First-principles data

[transition-state theory on r²SCAN+rVV10 (no better than guessing on published processes)] OH-terminated amorphous MoO₃ (4.1 groups/nm², a model for natively oxidized Mo) relative to OH-terminated amorphous SiO₂ (4.1 groups/nm²), initial uptake of MoCl5 after the inhibitor butanethiol (100 Pa; a layer with a one-molecule gap in each cell wherever it stays), at 10 Pa precursor (remark: this method missed its lab check on sticking probabilities; first steps on ideal surfaces, not a film's selectivity; one patch of a glass that a learned potential made; the limits are for a further step that takes 1 s or no time; the slab has a lower form; this approach missed its lab check on selectivity; uptake on SiO2 may be too low; uptake on oxidised Mo is rough): lower bound on log₁₀(r_Mo,ox/r_SiO₂) for oxidized Mo at 250 °C = -1.7, lower bound on log₁₀(r_Mo,ox/r_SiO₂) for oxidized Mo at 400 °C = -1.3, upper limit of log10 of the uptake rate on oxidized Mo over that on SiO₂ at 250 °C = 1.0, upper limit of log10 of the uptake rate on oxidized Mo over that on SiO₂ at 400 °C = 1.5